First-principles data

[PET-MAD-S 1.6 (machine-learned potential)] (0001)-oriented Zr3N2 surface in No. 167, d_slab = 10.4 Å: surface energy σ = 2.57 J/m^2
[HSE06+D3] NaH3O2 in No. 61, 2D sheet, 1-layer slab: geometric thickness (center to center of the outermost atoms) = 5.080 Å, cell parameter a = 5.851 Å, unit-cell edge length b = 6.179 Å
[HSE06 hybrid DFT] Hf5ScN6 in No. 12, V_Hf (q = 0) defect (site 1 of 3), relative to the pure elements, supercell of 36 atoms (remark: doubtful: it includes the strain energy of another functional's geometry): energy of formation = 1.55 eV
[DFT (PBEsol)] In2Zn3Se6 in No. 146: V/N = 24.9 Å^3/atom